First-principles data

Compound; Space group; Case; Theory; Remark; ΔE_sub [eV]
SnHfSe4; P-3m1, No. 164; Cl_Se defect (next to 3 Hf), 1 out of 16; TPSS; doubtful: it includes the strain energy of another functional's geometry; -0.3
Ge3Si3N8; C2, No. 5; Ga_Si defect (site 1 of 2), 1 out of 6; PET-OMat-S (machine-learned potential); -; 2.4